Simulation summary

a-Al₂O₃ with 7.2 F/nm², reaction Ru(tmm)(CO)3 → Ru(tmm)(CO)2* + CO (Ru(tmm)(CO)3 = tricarbonyl(trimethylenemethane)ruthenium) at a full inhibitor layer of (dimethylamino)trimethylsilane (bound by SiMe3(NMe2) → SiMe3(NMe2)*; 0.9 per nm²), A = 1.11 nm² per cell
functional: rev-vdW-DF2//r²SCAN+rVV10
remark: not checked against measurements; one patch of a glass that a learned potential made; the slab has a lower form
transition-state energy (relative to the separated reactants): 1.12 eV
activation barrier (from the adsorbed state): 1.85 eV
shift of the transition-state energy by the inhibitor (inhibited less uninhibited surface, each at its best site): 0.43 eV
reaction energy (from the separated reactants to the adsorbed products): 1.00 eV
reaction energy (from the separated reactants to the separated products): 1.19 eV

bare amorphous HfO₂ surface, reaction Hf(MeCp)2Me(OMe) → Hf(MeCp)2(OMe)* + Me* (Hf(MeCp)2Me(OMe) = methoxo(methyl)bis(methylcyclopentadienyl)hafnium), lateral cell area 1.19 nm², under 10 Pa of gas
functional: transition-state theory on ωB97M-V//r²SCAN+rVV10
remark: r2SCAN+rVV10 missed its lab check on sticking probabilities; crowded by its periodic images; no saddle was found; one patch of a glass that a learned potential made; the adsorbed molecule has a nearly broken bond
log10 of the forward rate per site in s⁻¹, ignoring the reverse reaction (250 °C): 4.1

a-WO₃ with 4.1 OH/nm² (W native oxide model), tricarbonyl(trimethylenemethane)ruthenium adsorbed on a full inhibitor layer of 3-hexyne (bound by hexyne + H* → C6H11*; 2.7 per nm²), A = 1.46 nm² per cell
functional: transition-state theory on HSE06-D3(BJ)//r²SCAN+rVV10
remark: not checked against measurements; one patch of a glass that a learned potential made; with estimated vibrations
Arrhenius activation energy of molecular desorption (250 °C): 0.58 eV
log10 of the rate constant of molecular desorption in s⁻¹ (150 °C): 10.6
log10 of the rate constant of molecular desorption in s⁻¹ (250 °C): 12.0
log10 of the rate constant of molecular desorption in s⁻¹ (350 °C): 12.9

clean c-TaN(100), distorted, reaction Ru(C6H6)(chd) → C12H13Ru* + H* (by C-H scission, on the surface's metal atoms; Ru(C6H6)(chd) = (benzene)(1,3-cyclohexadiene)ruthenium), A = 1.54 nm² per cell
functional: optB88-vdW//r²SCAN+rVV10
remark: not checked against measurements; a structure isn't fully relaxed; its electronic state is in doubt; the ideal slab's distortion is peculiar to this cell
reaction energy (from the separated reactants to the adsorbed products): -2.12 eV

bare TiN(100) surface, reaction Ru(tmm)(CO)3 → Ru(tmm)(CO)2* + CO* (Ru(tmm)(CO)3 = tricarbonyl(trimethylenemethane)ruthenium) at a full inhibitor layer of 2,2,6,6-tetramethyl-3,5-heptanedione (enol) (bound by Hthd → C11H19O2* + ½ H2; 1.7 per nm²), A = 1.78 nm² per cell
functional: rev-vdW-DF2//r²SCAN+rVV10
remark: not checked against measurements; from a constrained structure, not a true saddle
transition-state energy (relative to the separated reactants): 0.86 eV
activation barrier (from the adsorbed state): 1.24 eV
shift of the transition-state energy by the inhibitor (inhibited less uninhibited surface, each at its best site): 1.16 eV

bare W(110) slab, pentakis(dimethylamido)tantalum adsorbed on a full inhibitor layer of butanethiol (bound by BuSH → C4H9S* + ½ H2; 6.1 per nm²), lateral cell area 1.48 nm², under 10 Pa of gas
functional: transition-state theory on optB88-vdW//r²SCAN+rVV10
remark: not checked against measurements; with estimated vibrations
log10 of the equilibrium fractional coverage by the intact molecule, ignoring reactions (250 °C): -9.5

bare Cu(111), reaction HfCp(NMe2)3 → C11H22HfN3* + H* (by C-H scission; HfCp(NMe2)3 = (cyclopentadienyl)tris(dimethylamido)hafnium) at a full inhibitor layer of octylphosphonic acid (bound by OctPO3H2 → PC8H18O3* + ½ H2; 5.4 per nm²), 1.48 nm² cell, gas at 10 Pa
functional: transition-state theory on r²SCAN+rVV10
remark: not checked against measurements; a surface atom is drawn up, over an unknown barrier; from a constrained structure, not a true saddle; its electronic state is in doubt; the final products' energy is unknown; with estimated vibrations
log10 of the net rate per site in s⁻¹, ignoring competing reactions (150 °C): -52.6
log10 of the net rate per site in s⁻¹, ignoring competing reactions (250 °C): -43.1
log10 of the net rate per site in s⁻¹, ignoring competing reactions (350 °C): -36.6

bare Ru(0001) slab, reaction Ru(EtCp)2 → C14H17Ru* + H* (by C-H scission; Ru(EtCp)2 = bis(ethylcyclopentadienyl)ruthenium) at a full inhibitor layer of FC6H4NH2 (bound by FC6H4NH2 → C6H5NF* + ½ H2; 2.5 per nm²), less one molecule per cell,, lateral cell area 1.57 nm², under 10 Pa of gas
functional: transition-state theory on r²SCAN+rVV10
remark: not checked against measurements; assumes that the H is carried off; with estimated vibrations
log10 of the net rate per site in s⁻¹, ignoring competing reactions (150 °C): 4.2
log10 of the net rate per site in s⁻¹, ignoring competing reactions (250 °C): 4.1
log10 of the net rate per site in s⁻¹, ignoring competing reactions (350 °C): 3.9

a-Si₃N₄ with 4.3 NH₂/nm² and 4.3 NH/nm², reaction N-H* + Ru(tmm)(CO)3 → N-Ru(CO)3(tmm·H)* (Ru(tmm)(CO)3 = tricarbonyl(trimethylenemethane)ruthenium) at a full inhibitor layer of octylphosphonic acid (bound by OctPO3H2 + NH2* → PC8H18O3* + NH3; 4.3 per nm²), less one molecule per cell,, lateral cell area 1.16 nm², under 10 Pa of gas
functional: transition-state theory on HSE06-D3(BJ)//r²SCAN+rVV10
remark: not checked against measurements; a lower path may exist; energies may be too low, as the slab itself rearranged; from a constrained structure, not a true saddle; its edge-sharing tetrahedra may be unusually reactive; one patch of a glass that a learned potential made; the final products' energy is unknown; the reference layer relaxed to a lower form; the slab has a lower form; with estimated vibrations
log10 of the net rate per site in s⁻¹, ignoring competing reactions (150 °C): -64.0
log10 of the net rate per site in s⁻¹, ignoring competing reactions (250 °C): -51.8
log10 of the net rate per site in s⁻¹, ignoring competing reactions (350 °C): -43.6

hydroxylated m-ZrO₂(1̄11) with 4.5 bridging OH/nm², H2O adsorbed on a full inhibitor layer of ethanol (bound by EtOH + OH* → C2H5O* + H2O; 4.5 per nm²), lateral cell area 1.33 nm², under 10 Pa of gas
functional: transition-state theory on HSE06-D3(BJ)//r²SCAN+rVV10
remark: r2SCAN+rVV10 missed its lab check on layers' densities and losses
log10 of the equilibrium fractional coverage by the intact molecule, ignoring reactions (250 °C): -1.6

OH-terminated amorphous SiO₂ (4.1 OH nm⁻²), Mo(CO)6 adsorbed on a full inhibitor layer of (dimethylamino)dimethyl(octyl)silane (bound by SiMe2(nOct)(NMe2) + H* → SiC10H23* + C2H7N; 2.8 per nm²), A = 1.45 nm² per cell
functional: HSE06-D3(BJ)//r²SCAN+rVV10
remark: not checked against measurements; one patch of a glass that a learned potential made; the slab has a lower form
molecular adsorption energy (negative if bound): -0.79 eV

amorphous MoO3 with 4.1 OH per nm² (a model of molybdenum's native oxide), carrying the product of O-H* + Ru(acac)3 → O-Ru(acac)2* + Hacac, H2 adsorbed, A = 1.46 nm² per cell
functional: HSE06-D3(BJ)//r²SCAN+rVV10
remark: not checked against measurements; one patch of a glass that a learned potential made; the precursor's own reaction is doubtful
molecular adsorption energy (negative if bound): -0.10 eV

Mo(110) surface covered by half a monolayer of oxygen on triply coordinated sites in a (2×1) pattern, reaction Hf(NMe2)4 → HfC6H18N3* + C2H6N* (Hf(NMe2)4 = tetrakis(dimethylamido)hafnium) at a full inhibitor layer of (dimethylamino)trimethylsilane (bound by SiMe3(NMe2) → SiC3H9* + C2H6N*; 1.1 per nm²), lateral cell area 1.82 nm², under 10 Pa of gas
functional: transition-state theory on r²SCAN+rVV10
remark: not checked against measurements; from a constrained structure, not a true saddle; the inhibitors move aside, over an unknown barrier; the top may be a constrained point on the way into the layer; with estimated vibrations
log10 of the prefactor of the reaction from the adsorbed state in s⁻¹ (250 °C): 8.2

NH₂- and H-passivated Si(100)-(2×1) with one of each on every dimer and the NH₂ groups lined up on a single side of the row, reaction N-H* + Hf(MeCp)2Me(OMe) → N-Hf(MeCp)2Me* + MeOH (Hf(MeCp)2Me(OMe) = methoxo(methyl)bis(methylcyclopentadienyl)hafnium), lateral cell area 1.18 nm², under 10 Pa of gas
functional: transition-state theory on ωB97M-V//r²SCAN+rVV10
remark: r2SCAN+rVV10 missed its lab check on sticking probabilities; a lower path may exist; crowded by its periodic images; with estimated vibrations
log10 of the rate constant of the reaction from the adsorbed state in s⁻¹ (250 °C): 1.1

bare Ir(111), reaction C4H9S* → C4H9* + S* at a full inhibitor layer of butanethiol (bound by BuSH → C4H9S* + ½ H2; 5.7 per nm²), 1.59 nm² cell
functional: r²SCAN+rVV10
Bader charge of the reacting Ir atom at the transition state: 0.07 e
Bader charge of the reacting C atom at the transition state: -0.12 e
Bader charge of the reacting S atom at the transition state: -0.25 e

disordered RuO₂ layer on Ru(0001), with 3.8 OH per nm² (a model of ruthenium's native oxide), reaction Hf(NMe2)4 → C8H23HfN4* + H* (by C-H scission; Hf(NMe2)4 = tetrakis(dimethylamido)hafnium) at a full inhibitor layer of butanethiol (bound by BuSH + OH* → C4H9S* + H2O; 3.8 per nm²), A = 1.57 nm² per cell
functional: r²SCAN+rVV10
remark: not checked against measurements; an unconfirmed saddle; its electronic state is in doubt; one patch of a glass that a learned potential made
transition-state energy (relative to the separated reactants): 0.29 eV
activation barrier (from the adsorbed state): 1.43 eV
shift of the transition-state energy by the inhibitor (inhibited less uninhibited surface, each at its best site): 2.59 eV

wurtzite CoO(0001) with 5.7 bridging OH per nm² (a model of cobalt's native oxide), carrying the product of RuCp2 → C10H9Ru* + H* (by C-H scission, and then H2O leaves to the gas, taking the surface's OH with it), H2 adsorbed, 1.40 nm² cell
functional: rev-vdW-DF2//r²SCAN+rVV10
remark: not checked against measurements; the precursor's own reaction is doubtful; this method nearly closes the oxide's gap
molecular adsorption energy (negative if bound): -0.07 eV

bare Co(0001), reaction Ru(acac)2(CO)2 → Ru(acac)(CO)2* + acac* (Ru(acac)2(CO)2 = bis(acetylacetonato)dicarbonylruthenium), 1.47 nm² cell
functional: optB88-vdW//r²SCAN+rVV10
remark: r2SCAN+rVV10 missed its lab check on barriers; a higher saddle may lie on the way
transition-state energy (relative to the separated reactants): -0.89 eV

(100)-oriented Ge substrate (2×1, every dimer atom bonded to one H) relative to an amorphous HfO₂ substrate (6.7 OH/nm²), initial uptake of tetrakis(dimethylamido)hafnium with no inhibitor, 10 Pa precursor partial pressure
functional: transition-state theory on rev-vdW-DF2//r²SCAN+rVV10 (no better than guessing on published processes)
remark: this method missed its lab check on sticking probabilities; first steps on ideal surfaces, not a film's selectivity; one patch of a glass that a learned potential made; this approach missed its lab check on selectivity
log10 of the uptake rate on H-terminated Ge over that on HfO2 (150 °C): -2.9
log10 of the uptake rate on H-terminated Ge over that on HfO2 (250 °C): -3.6
log10 of the uptake rate on H-terminated Ge over that on HfO2 (350 °C): -3.9

GaN(0001), with OH on three in four of the top Ga atoms and H2O on the rest, reaction O-H* + MoO2Cl2 → O-MoO2Cl* + HCl, 1.05 nm² cell
functional: optB88-vdW//r²SCAN+rVV10
remark: r2SCAN+rVV10 missed its lab check on barriers; a lower path may exist; other bonds change too; the polar slab has an unscreened field; the slab has a lower form
transition-state energy (relative to the separated reactants): -0.24 eV

NiSi(010) (bare, space group Pnma, shortest axis b), MoO2Cl2 adsorbed on a full inhibitor layer of butanethiol (bound by BuSH → C4H9S* + H*; 4.4 per nm²), less one molecule per cell,, A = 1.13 nm² per cell
functional: transition-state theory on optB88-vdW//r²SCAN+rVV10
remark: not checked against measurements; it binds more strongly between the inhibitors; the reference layer relaxed to a lower form; the slab has a lower form; with estimated vibrations
Arrhenius activation energy of molecular desorption (400 °C): 0.60 eV
log10 of the rate constant of molecular desorption in s⁻¹ (250 °C): 10.6
log10 of the rate constant of molecular desorption in s⁻¹ (400 °C): 12.0
log10 of the rate constant of molecular desorption in s⁻¹ (550 °C): 12.7

hydroxylated h-La₂O₃(0001) with 10.0 OH nm⁻², reaction Ru(dmbd)(CO)3 → RuC9H10O3* (in which the surface's O-H bond parts; Ru(dmbd)(CO)3 = tricarbonyl(2,3-dimethylbutadiene)ruthenium), lateral cell area 1.20 nm², under 10 Pa of gas
functional: transition-state theory on r²SCAN+rVV10
remark: this method missed its lab check on sticking probabilities; the product can fall back, so it assumes a further step that takes 1 s; the slab has a lower form; the surface has many forms, and lower ones may exist
log10 of the net rate per site in s⁻¹, ignoring competing reactions (150 °C): -1.5
log10 of the net rate per site in s⁻¹, ignoring competing reactions (250 °C): -4.4
log10 of the net rate per site in s⁻¹, ignoring competing reactions (350 °C): -6.4
log10 of the net rate per site in s⁻¹, ignoring competing reactions (450 °C): -7.8

amorphous TiO₂ with 4.1 OH per nm², carrying the product of O-H* + MoO₂Br₂ → O-MoO₂Br* + HBr, H2 adsorbed, A = 1.46 nm² per cell
functional: transition-state theory on rev-vdW-DF2//r²SCAN+rVV10
remark: not checked against measurements; one patch of a glass that a learned potential made; the precursor's own reaction is doubtful
log10 of the rate constant of molecular desorption in s⁻¹ (150 °C): 12.6
log10 of the rate constant of molecular desorption in s⁻¹ (250 °C): 12.6
log10 of the rate constant of molecular desorption in s⁻¹ (350 °C): 12.5
log10 of the rate constant of molecular desorption in s⁻¹ (450 °C): 12.5